{"compound": "Ca2Er6P7", "space_group": "Fm-3m", "method": "r²SCAN", "remark": "4f moments left out", "net spin moment [μB per atom]": 0.06}
{"compound": "Gd2PBr2", "space_group": "P3m1", "method": "r2SCAN+rVV10", "mass density [g/cc]": 6.08, "crystal binding energy relative to isolated atoms [eV/atom]": 4.97, "density of states at the Fermi level [per eV per atom]": 0.28}
{"compound": "Ga1 O1", "space_group": "P2₁/m", "method": "HSE06", "V/N [Å3/atom]": 12.2}
{"compound": "Li3CrF6", "space_group": "P-31c", "method": "r2SCAN+U", "remark": "the magnetic order is undecided", "net spin moment [μB per atom]": 0.30}
{"compound": "Al1 Ca1 O4 Pr1", "space_group": "I4mm", "method": "r²SCAN", "mass density [g/cc]": 5.44, "energy relative to the most stable decomposition products [meV per atom]": 18}
{"compound": "Al1 La2 Mo1 O6", "space_group": "P2₁/c", "method": "r²SCAN", "maximum magnetic moment on an individual atom [μB]": 1.54, "saturation magnetization [T]": 0.29}
{"compound": "NiFe2Cl8", "space_group": "C2/m", "method": "r2SCAN+U", "mass density [g/cc]": 2.94, "energy relative to the most stable decomposition products [meV per atom]": 48}
{"compound": "TaI2Cl3", "space_group": "Pmmn", "method": "r2SCAN+D4", "formation energy [eV/atom]": -1.16}
{"compound": "S5 Sn1 Ti2", "space_group": "C2/m", "method": "r2SCAN+rVV10", "mass density [g/cc]": 3.57, "energy relative to the most stable decomposition products [meV per atom]": 43, "crystal binding energy relative to isolated atoms [eV/atom]": 4.81}
{"compound": "Ti2GaN", "space_group": "P63/mmc", "method": "GGA-PBE", "formation energy [eV/atom]": -1.21}
{"compound": "Ac2 Ba1 O7 Sc2", "space_group": "I4/mmm", "method": "GGA-PBE", "formation energy [eV/atom]": -3.34}
{"compound": "La1 Na1 O6 Tc2", "space_group": "Pmc2₁", "method": "r2SCAN+rVV10", "net spin moment [μB per atom]": 0.00}
{"compound": "Na-ordered P2-NaCo₂O₄", "expt.": "Na0.5CoO2 (alloy, Pmmn): ordered moment 0.34 μB (for Co, Co1 site (larger moment), low temperature, neutron diffraction)", "method": "r2SCAN+U", "maximum magnetic moment on an individual atom [μB]": 1.05, "saturation magnetization [T]": 0.00, "energy of the lowest non-ferromagnetic order relative to the ferromagnetic state [meV per magnetic atom]": -18}
{"compound": "LuPd2Al", "space_group": "Cmcm", "method": "r²SCAN", "mass density [g/cc]": 9.86, "energy relative to the most stable decomposition products [meV per atom]": 37, "crystal binding energy relative to isolated atoms [eV/atom]": 4.95, "density of states at the Fermi level [per eV per atom]": 0.46}
{"compound": "ThMnNi4", "space_group": "P-62m", "method": "r²SCAN", "V/N [Å3/atom]": 14.6}
{"compound": "Bi1 Cs2 Sb2 Tl1", "space_group": "Pmn2₁", "method": "r2SCAN+rVV10", "net spin moment [μB per atom]": 0.00}